1. amorphous Ge21Se46S33: DFT (r2SCAN) (remark: a learned potential made the glass) static dielectric constant 6.497
2. germanium lanthanum niobium lead oxide glass (Ge0.28La0.26Nb0.26Pb0.2O1.8): DFT (r2SCAN) (remark: a learned potential made the glass) static dielectric constant 19.240
3. amorphous Hf67Si26Zr7 oxide: DFT (r2SCAN) (remark: a learned potential made the glass) static dielectric constant 14.175
4. zinc tin aluminum indium oxide glass (Zn0.4Sn0.23Al0.21In0.16O1.415): DFT (r2SCAN) (remark: a learned potential made the glass) static dielectric constant 13.156
5. S-Se-Ge glass (24 at.% Se and 5 at.% Ge, balance S): DFT (r2SCAN) (remark: a learned potential made the glass) static dielectric constant 5.090
6. tantalum yttrium oxide glass (Ta0.52Y0.48O2.02): DFT (r2SCAN) (remark: a learned potential made the glass) static dielectric constant 19.646
7. amorphous Zr46Sc22Hf18Al14 oxide: DFT (r2SCAN) (remark: a learned potential made the glass) static dielectric constant 19.882
8. Hf-Sc-Y-O glass (cation ratio Hf:Sc:Y = 80:14:6): DFT (r2SCAN) (remark: a learned potential made the glass) static dielectric constant 19.568